Computed values

Within r²SCAN+rVV10, tetragonal Li2MgZrO4 in No. 119 is found to have a mean atomic volume of 9.8 Å3/atom.

Within r²SCAN+rVV10, monoclinic BiInTe in No. 11 is found to have a net magnetization of 0.00 Bohr magnetons per atom.

Within GGA-PBEsol, alpha-TiCr2 is found to have a density of 6.48 g/cm3, an energy relative to the most stable decomposition products of -74 meV/atom and a DOS at EF of 0.53 per eV per atom.

Within a learned potential, on slabs that it relaxed and DFT didn't, trigonal Co2Ga2Ge in No. 164 is found to have a Wulff-averaged surface energy from slabs optimized by a machine learning interatomic potential without DFT relaxation of 1.69 J m⁻², a surface area share of the dominant form in the equilibrium morphology (slabs relaxed by ML potential, not DFT) of 37 %, a Wulff shape flatness (MLIP-relaxed slabs, no DFT relaxation) of 1, an equilibrium crystal shape (ECS) elongation from MLFF-relaxed slabs without DFT relaxation of 1.09 and a sphericity Ψ of the Wulff construction from slabs optimized with a machine-learned interatomic potential and not with DFT of 0.94.

Within r²SCAN+D4, Zr3TaSe8 in P-3m1 is found to have a theoretical E_gap of 0.00 eV.

the orthorhombic Sc3PN (100) surface in No. 62 was studied in r²SCAN, where its specific surface energy equals 1.56 J m⁻².

Interstitial H in Ca5Ga6O14 in Cmc21 was studied in derived from HSE06, and from the study of a defect (r²SCAN, against HSE06's band edges), where its E_form(H⁺) at the H donor level equals 1.47 eV.

Within r²SCAN, Si(CN2)2 in Pn-3m is found to have a density of 1.23 g/cm3, an energy relative to the most stable decomposition products of 222 meV/atom and an energy of cohesion of 5.79 eV/atom.

rhombohedral CdGaSbTe in No. 160 was studied in r²SCAN, where its mean atomic volume equals 31.9 Å3/atom.

Within a search for surface states (r²SCAN), triclinic CuGe12Si16P3 in No. 1 (remark: may differ on a face or cut of like energy) is found to have a theoretical energy depth to which empty surface states extend into the bandgap of 0.21 eV, a theoretical extension of filled surface states into the gap from the valence band edge of 0.00 eV and a theoretical total in-gap energy width of surface states of 0.21 eV.

the orthorhombic BaC2O2N4·3H2O (100) surface in No. 62 was studied in r²SCAN+rVV10 (remark: perhaps lowered by a distortion), where its specific surface energy equals 0.24 J m⁻².

Within r²SCAN, monoclinic MgP2 in No. 15 is found to have a mean atomic volume of 22.2 Å3/atom.

Within r²SCAN+rVV10, AgCdGaSe3 in Cm is found to have a ΔE for the lowest-energy site swap of two unlike atoms of 0.15 eV.

Within r²SCAN, the (112) surface of Mn3Fe3Cu2 in Pmmm is found to have a specific surface energy of 1.86 J m⁻².

Within r²SCAN+rVV10, rhombohedral Sc3C in No. 166 is found to have a mean atomic volume of 19.8 Å3/atom.

Within r²SCAN, monoclinic Y2NiGa in No. 11 is found to have a density of 5.74 g/cm3, an energy relative to the most stable decomposition products of 28 meV/atom, an energy of cohesion of 4.47 eV/atom and a DOS at EF of 0.66 per eV per atom.

Within r²SCAN, the (121) surface of Sc3Cu4Ge4 in Immm is found to have a r2SCAN molecular adsorption energy of CH4 of -0.24 eV.

the monoclinic calcium gallate (10-1) surface was studied in r²SCAN, where its specific surface energy equals 1.19 J m⁻².

cubic ordered AlSb0.125P0.875 in No. 216 was studied in r²SCAN, where its formation enthalpy equals -0.64 eV/atom.

monoclinic Tl8Ti8W7SeO40F8 in No. 5 was studied in r²SCANh, where its theoretical E_gap equals 3.81 eV.

Within GGA-PBEsol, monoclinic Nb18VGa11 in No. 5 is found to have a bulk modulus of 181 GPa.

Within r²SCAN, orthorhombic Sc2IrCd in No. 47 is found to have a density of 8.55 g/cm3, an energy relative to the most stable decomposition products of 0 meV/atom, an energy of cohesion of 4.80 eV/atom and a DOS at EF of 0.49 per eV per atom.

the tetragonal Ag2ZnGeSe4 (100) surface in No. 82 was studied in r²SCAN+rVV10, where its specific surface energy equals 0.56 J m⁻².

Within RPBE, the rhombohedral La2O (0001) surface in No. 166 is found to have a N adsorption energy (RPBE) of -2.00 eV.